Calculated properties

According to r2SCAN+rVV10, a surface O atom (bonded to 3 Hf, and to Zr of the adsorbate; 1.4 Å below the adsorbate-free surface's top heavy atom) beside the adsorbed product of the step O-H* + O-Zr(NMe2)3* → (O)2Zr(NMe2)2* + HNMe2 (earlier: Zr(NMe2)4 binds at O-H and loses NMe2 as HNMe2) on hydroxylated (-111) face of monoclinic-phase HfO2 bearing 2.3 terminal and 2.3 bridging OH groups per square nanometer (coverage 0.76 per nm²) (remark: the product may have lower forms) has a smallest bonded O–Hf distance of 2.08 angstrom, a max. O-Hf bond distance of 2.28 angstrom and a substrate–adsorbate bond distance d(O–Zr) of 2.59 angstrom.